compound; symmetry; system; theory; remark; result
*HCOOH → *HCOO + *H on Ru(101̄5) predosed with oxygen to 8.9 atoms nm⁻²; -; A = 1.35 nm²; harmonic transition-state theory on RPBE//rev-vdW-DF2; "the layer rearranges into a higher form than its reference, and a lower one may exist; the search may have missed a lower arrangement of the layer; any barrier to entering the layer is left out"; log10 of the probability of reaction per impinging gas molecule at 300 °C, provided the layer does not block it -9.4
NbB2; P6/mmm; interstitial O, under 1 bar each of H2O and H2, if no compound forms; DFT (r2SCAN); "not checked against measurements; the real crystal is probably full of vacancies, unlike this ideal one"; "log10 of the equilibrium concentration of dissolved O in atoms per host atom at 100 °C -56.2; log10 of the equilibrium concentration of dissolved O in atoms per host atom at 400 °C -32.1; log10 of the equilibrium concentration of dissolved O in atoms per host atom at 800 °C -20.8"